{"compound": "cleavage of chlorine from surface-bound Al(C2H5)Cl, with Al(C2H5) and Cl both staying adsorbed, on Ni2Al3(10-11) terminated by aluminum", "method": "harmonic transition-state theory on optB88-vdW//rev-vdW-DF2", "remark": "the same calculation in rev-vdW-DF2 missed its lab check on barriers", "log10(k_1/s⁻¹), forward step, T = 200 °C": 12.0, "log10(k_1/s⁻¹), forward step, T = 300 °C": 12.0, "log10(k_1/s⁻¹), forward step, T = 400 °C": 12.1, "log10 k_b (s⁻¹ per site, unit coverages) at 300 °C": 8.0}
{"compound": "reaction Cu(hfac)(cod)* → Cu(hfac)* + cod* on Al-terminated θ-CuAl2(001) precovered with 1.6 CH3CH(CH2)CH3 per nm²", "system": "1.83 nm² cell, cod: 1,5-cyclooctadiene, hfac: hexafluoroacetylacetonate", "method": "harmonic transition-state theory on optB88-vdW//rev-vdW-DF2", "remark": "the same calculation in rev-vdW-DF2 missed its lab check on clean surfaces' barriers; the surface itself rearranges; an adsorbed state may be short-lived; it may split as it lands; the layer has a lower arrangement that the search missed; the saddle has no imaginary mode on a rigid slab; the layer rearranges into a lower form than its reference; may be too fast, as any rise to the separated fragments isn't counted; further bonds break past the saddle", "log10(k_1/s⁻¹), forward step, T = 200 °C": 2.2, "log10(k_1/s⁻¹), forward step, T = 300 °C": 4.2, "log10(k_1/s⁻¹), forward step, T = 400 °C": 5.6}
{"compound": "dissociation of WO2Cl2* into WOCl2* and O* on the Si-terminated (112) surface of tetragonal WSi2 precovered with 14.5 Si/nm²", "system": "A = 1.24 nm²", "method": "harmonic transition-state theory on r2SCAN+rVV10//rev-vdW-DF2", "remark": "the same calculation in rev-vdW-DF2 missed its lab check on clean surfaces' barriers; the surface itself rearranges; the saddle has no imaginary mode on a rigid slab; the search may have missed a lower arrangement of the layer; the saddle is mainly another motion than the bond's breaking; may be too fast, as any rise to the separated fragments isn't counted", "log10(k_1/s⁻¹), forward step, T = 200 °C": 4.5, "log10(k_1/s⁻¹), forward step, T = 300 °C": 5.8, "log10(k_1/s⁻¹), forward step, T = 400 °C": 6.7}
{"compound": "the reaction CH3CH2CH2CH2* → CH3CH2CHCH2* + H* on Rh(100)", "method": "harmonic transition-state theory on rev-vdW-DF2", "remark": "this method missed its lab check on barriers", "log10(k_1/s⁻¹), forward step, T = 200 °C": 11.9, "log10(k_1/s⁻¹), forward step, T = 300 °C": 12.1, "log10(k_1/s⁻¹), forward step, T = 400 °C": 12.2, "log10 k_b (s⁻¹ per site, unit coverages) at 300 °C": 7.1}
{"compound": "the reaction H2O* + Cl* → HCl* + OH* on Al/Cu-terminated η2-CuAl(001) (axes b < c < a)", "method": "harmonic transition-state theory on r2SCAN+rVV10//rev-vdW-DF2", "remark": "the same calculation in rev-vdW-DF2 missed its lab check on barriers; a lower minimum lies just before the saddle", "common logarithm of the rate constant of the forward reaction in s⁻¹ per site, at 200 °C and unit coverages": 3.3, "common logarithm of the rate constant of the forward reaction in s⁻¹ per site, at 300 °C and unit coverages": 5.2, "common logarithm of the rate constant of the forward reaction in s⁻¹ per site, at 400 °C and unit coverages": 6.6}
{"compound": "CH3CH2OH(a) → CH3CHOH(a) + H(a) on Ru(0001) precovered with 1.3 1,5-COD/nm²", "system": "1.59 nm² cell, cod: 1,5-cyclooctadiene", "method": "harmonic transition-state theory on optB88-vdW//rev-vdW-DF2", "remark": "the same calculation in rev-vdW-DF2 missed its lab check on clean surfaces' barriers", "log10(k_1/s⁻¹), forward step, T = 200 °C": 3.4, "log10(k_1/s⁻¹), forward step, T = 300 °C": 4.9, "log10(k_1/s⁻¹), forward step, T = 400 °C": 6.0, "log10 k_b (s⁻¹ per site, unit coverages) at 300 °C": 4.4}
{"compound": "the reaction MoO2(acac)2* → MoO2(CH3C(O)CHC(CH2)O)(acac)* + H* on Mo(321) precovered with 1.2 acac per nm²", "system": "1.67 nm² cell, acac: acetylacetonate", "method": "harmonic transition-state theory on RPBE//rev-vdW-DF2", "remark": "may be too fast, as any rise to the separated fragments isn't counted", "log10(k_1/s⁻¹), forward step, T = 200 °C": 11.7, "log10(k_1/s⁻¹), forward step, T = 300 °C": 11.9, "log10(k_1/s⁻¹), forward step, T = 400 °C": 12.1, "decadic logarithm of the reactive sticking coefficient at 300 °C in the absence of blocking by the layer": 0.0}
{"compound": "reaction of adsorbed cyclo[CH2CH2CHCHCH2CHCHCH] with adsorbed O to adsorbed cyclo[CCHCH2CH2CHCHCH2CH] and OH on Pt(111)", "method": "harmonic transition-state theory on rev-vdW-DF2", "remark": "this method missed its lab check on barriers", "common logarithm of the rate constant of the forward reaction in s⁻¹ per site, at 200 °C and unit coverages": -1.9, "common logarithm of the rate constant of the forward reaction in s⁻¹ per site, at 300 °C and unit coverages": 0.7, "common logarithm of the rate constant of the forward reaction in s⁻¹ per site, at 400 °C and unit coverages": 2.6, "log10 k_b (s⁻¹ per site, unit coverages) at 300 °C": 0.9}